First-principles data

When BaBi$_2$Te$_4$ (Pnma, no. 62) is calculated with r2SCAN+rVV10, the magnetic moment per atom is 0.00 μB per atom.
We ran DFT (r2SCAN) on the (211) surface of InSi23 (Pm-3n) and found that its E$_{surf}$ is 1.06 J m-2.
We ran hybrid DFT (HSE06) on TlCl3 (Pnnm) and found that its calculated smallest direct band-gap energy E$_g$,dir is 2.46 eV and its calculated band-gap energy (incl. SOC) is 2.44 eV.
We ran DFT (r2SCAN) on ordered Ta$_{0.5}$Nb$_{0.5}$C (P4/nmm, no. 129) and found that its V/N is 11.2 Å^3/atom.